First-principles data

| Crystal | Space group | Case | Functional | Remark | Result |
|---|---|---|---|---|---|
| Al2AuCuSe4 | #82 | pressure: 2 GPa | HSE06 | - | relative volume change -2.760 % |
| Cu4Si | #87 | - | HSE06 | - | frequency of the lowest Γ-point optical mode (negative values denote imaginary frequencies) 118.3 cm-1 |
| CsMg4PAs2 | P4/mmm | - | OFR2 | - | atomic volume 25.5 Å³/atom |
| Al7NiRh2Ru4 | #12 | pressure: 12 GPa | HSE06 | - | atomic volume 12.3 Å³/atom |
| RbIBr2 (rubidium dibromoiodide) | #166 | - | PET-OMat-S (machine-learned potential) | - | atomic volume 57.0 Å³/atom |
| S4Se2Sn2W | #1 | P1 site ordering | r2SCAN+rVV10 | - | configurational energy (C2/m ordering taken as zero) -74.96 meV atom⁻¹ |
| CdCl3Na | #148 | - | PBEsol | - | elastic stiffness coefficient c33 36.20 GPa; elastic stiffness coefficient c44 9.91 GPa; isotropic Poisson ratio (VRH) 0.351; vL (polycrystal) 3.584 km/s; transverse sound velocity vt of the polycrystalline aggregate 1.718 km/s; θD from the mean sound velocity 198.2 K |
| AgGaS2 (silver thiogallate) | #156 | uniaxial strain ∥ [11-20]: -1.5% | PBEsol | - | strain energy Es 1.062 meV atom⁻¹; longitudinal stress in uniaxial tension (+) or compression (−) -1.224 GPa |
| AgAlCd2Te4 | #121 | - | r²SCAN | - | bulk modulus B 44 GPa |
| MoNi5 | #189 | - | TM | - | ΔHf -0.03 eV atom⁻¹ |
| zinc metasilicate ilmenite | - | uniaxial strain ∥ [0001]: +2.4% | SOGGA | - | strain energy Es 4.132 meV atom⁻¹; longitudinal stress in uniaxial tension (+) or compression (−) 6.427 GPa |
| HfSeTe | I212121 | - | r²SCAN | - | strong-absorption onset (α = 10 μm⁻¹) 2.180 eV; reflectance at 589 nm 27.89 %; refractive index at a wavelength of 589 nm 3.187; extinction coefficient at 589 nm 0.381; refractive index at a wavelength of 193 nm 1.531; extinction coefficient at 193 nm 1.235 |
| HgF | I4/mmm | - | rev-vdW-DF2 | - | electron band mass 0.42 m_0 |
| Hg3Zn2S5 | Cm | - | PBEsol | - | atomic volume 22.7 Å³/atom |
| α-CF4 | C2/c | at 3 GPa | rVV10 | - | electron band mass 0.65 m_0 |
| FeNbO6Pb2 | #225 | uniaxial strain ∥ [110]: +1.6% | optB86b-vdW+SOC | not the ground state | total magnetic moment per atom 0.49 μB/atom |
| C14H10N4O4 | #2 | uniaxial strain ∥ [100]: -2.4% | r2SCAN0 | - | calculated E_gap 5.15 eV |
| Ru11Si5 | Pm-3m | - | MACE-MPA-0 (machine-learned potential) | - | atomic volume 13.3 Å³/atom |
| BiCa2CdP | #36 | - | MACE-MPA-0 (machine-learned potential) | - | G_Hill 20.58 GPa; VRH-averaged elastic modulus E 52.92 GPa; isotropic Poisson ratio (VRH) 0.286; vL (polycrystal) 3.623 km/s; transverse sound velocity vt of the polycrystalline aggregate 1.984 km/s; θD from the mean sound velocity 218.3 K |
| InRuScZr | #99 | - | AM05 | - | ΔHf -0.52 eV atom⁻¹ |
| CuLa2Ni | #225 | - | OFR2 | doubtful: it includes the strain energy of another functional's geometry | ΔHf -0.15 eV atom⁻¹ |
| AlIn2Sb3 | #44 | - | GW (G₀W₀@PBE) | - | calculated Eg (direct) 0.703 eV |
| C3TiV3 | #160 | - | PBEsol | - | DOS within ~0.2 eV of EF 0.703 states/eV per atom |
| AgI5In4 | #166 | - | r²SCAN | - | ΔHf -0.56 eV atom⁻¹ |